## ordered Ga₀.₇₅Al₀.₂₅N (No. 6), +1% biaxial strain in the (001) plane
PBEsol results
first-shell Ga bond distance (max.): 1.975 Å
strain perpendicular to the (001) plane: -0.627 %

## ordered In₀.₅Ga₀.₅Se₀.₅Te₀.₅ (No. 69), +0.75% uniaxial strain along [010]
PBEsol results
first-shell Ga bond distance (max.): 2.646 Å

## ordered In₀.₇₅Ga₀.₂₅P₀.₂₅As₀.₇₅ (No. 25), -1.5% uniaxial strain along [100]
PBEsol results
first-shell Ga bond distance (max.): 2.490 Å
mean ε_trans: 0.405 %

## AlGa₂N₃ (No. 8), +1.5% biaxial strain in the (001) plane
PBEsol results
first-shell Ga bond distance (max.): 1.980 Å
strain perpendicular to the (001) plane: -1.144 %

## ordered In₀.₇₅Ga₀.₂₅N (No. 8), -2.4% biaxial strain in the (100) plane
PBEsol results
first-shell Ga bond distance (max.): 1.996 Å
strain perpendicular to the (100) plane: 1.683 %

## monoclinic GaInO₃ (No. 12), -1% uniaxial strain along [010]
PBEsol results
first-shell Ga bond distance (max.): 1.874 Å
mean ε_trans: 0.324 %

## Ga₃PSb₂ (No. 44), -2.4% biaxial strain in the (010) plane
r²SCAN results
first-shell Ga bond distance (max.): 2.643 Å
strain perpendicular to the (010) plane: 1.398 %

## ScGaAlN3 (Imm2), -1% biaxial strain in the (001) plane
PBE results
first-shell Ga bond distance (max.): 2.209 Å
strain perpendicular to the (001) plane: 0.453 %

## Ga2AlPAs2 (Cm), -2% biaxial strain in the (001) plane
PBEsol results
first-shell Ga bond distance (max.): 2.440 Å
strain perpendicular to the (001) plane: 1.554 %

## ordered In₀.₇₅Ga₀.₂₅Sb₀.₅P₀.₅ (No. 35)
PBEsol results
first-shell Ga bond distance (max.): 2.634 Å

## B₅GaN₄P₂ (No. 8), at 2 GPa
PBE+D3(BJ) results
first-shell Ga bond distance (max.): 1.906 Å
relative change in volume ΔV/V_0: -7.707 %

## ordered In₀.₄Ga₀.₆As (No. 44), -0.8% biaxial strain in the (001) plane
r²SCAN results
first-shell Ga bond distance (max.): 2.478 Å
strain perpendicular to the (001) plane: 0.730 %